{"compound": "InZr2N", "space_group": "P6_3/mmc, No. 194", "system": "-1% (11-20) biaxial strain", "method": "PBEsol", "average DOS within approximately ±0.2 eV of the Fermi level [states/eV per atom]": 0.407, "E(ε) − E(0) [meV atom⁻¹]": 2.900, "average in-plane stress (tensile positive) [GPa]": -2.795}
{"compound": "NaMgLaAg", "space_group": "F-43m", "method": "PBEsol", "average DOS within approximately ±0.2 eV of the Fermi level [states/eV per atom]": 0.929, "mean Fermi velocity ⟨v_F⟩ [10⁵ m/s]": 3.189, "Voigt–Reuss–Hill shear modulus [GPa]": 9.92, "VRH-averaged elastic modulus E [GPa]": 27.24, "elastic stiffness coefficient c11 [GPa]": 40.96, "elastic stiffness coefficient c12 [GPa]": 32.94}